Computed values

| formula | symmetry | system | method | remark | result |
|---|---|---|---|---|---|
| La<sub>2</sub>Ni<sub>3</sub>Zn<sub>5</sub> | P-4m2 | neutral nickel self-interstitial (Ni<sub>i</sub>), 30-atom simulation cell, with respect to the elemental phases | DFT (r2SCAN) | - | formation energy 0.24 eV |
| Y<sub>2</sub>MnSnO<sub>6</sub> | R3 | lead at the yttrium position (Pb<sub>Y</sub>) (site 2 of 2), 1 out of 8 | DFT (LDA) | - | net spin magnetisation per cell 19 μ_B; maximum local spin moment 4.623 μ_B |
| Nb<sub>2</sub>WMo<sub>8</sub>(1 1 0) slab | C2/m | film 9.3 angstroms in thickness | EV93 | - | density of states within about 0.2 eV of the Fermi energy 0.867 states/eV per atom |
| NiAuSn<sub>6</sub> | C2/m | lead at the tin position (Pb<sub>Sn</sub>) (site 3 of 4), 1 out of 24 | DFT (r2SCAN) | - | lattice parameter a 13.35 Å; unit-cell edge length b 9.306 Å; lattice parameter c 9.388 Å; average distance from the impurity site to the 4 nearest atoms 2.920 Å; ΔV/V (per-atom volumes) 0.510 % |
| KBaSb | F-43m | (110) surface, 14.4 Å film | DFT (r2SCAN) | - | surface energy σ 0.37 J/m² |
| Sr2CuO3 | Immm | Pd substituting for Cu, 1 in 5 | DFT-PBEsol | - | lattice parameter a 3.491 Å; unit-cell edge length b 3.919 Å; lattice parameter c 12.53 Å; average distance from the impurity site to the 4 nearest atoms 2.025 Å; ΔV/V (per-atom volumes) 0.732 % |
| Ca3BPO3 | P63/mmc | Ni substituting for B, 1 in 6 | r2SCAN+rVV10 | - | net spin magnetisation per cell 3 μ_B; maximum local spin moment 1.482 μ_B |
| Sr<sub>5</sub>Bi<sub>2</sub>O<sub>2</sub> | P4/mmm | sulfur at the oxygen position (S<sub>O</sub>), 1 out of 8 | DFT (r2SCAN) | doubtful | substitution energy E<sub>sub</sub> 1.67 eV |
| BaCaZnSb<sub>2</sub> | Cmc2<sub>1</sub> | neutral zinc on the calcium site (Zn<sub>Ca</sub>), 30-atom simulation cell, with respect to the elemental phases | DFT-PBEsol | - | formation energy 2.61 eV |
| Ti<sub>2</sub>AlO | P6<sub>3</sub>/mmc | neutral titanium-site vacancy (V<sub>Ti</sub>), 32-atom simulation cell, with respect to the elemental phases | rSCAN | doubtful: it includes the strain energy of another functional's geometry | formation energy 2.09 eV |
| MnAg<sub>3</sub>Se<sub>4</sub> | I-42m | - | DFT-PBEsol | without LO-TO splitting | top zone-centre optical mode 304 cm^-1 |
| SrCu<sub>2</sub>Se<sub>2</sub>(10-11) slab | P-3m1 | film 9.5 angstroms in thickness | hybrid DFT (HSE06) | - | average nearest-neighbor distance 2.573 Å; film thickness (nucleus to nucleus) 7.037 Å; shortest interatomic distance 2.399 Å |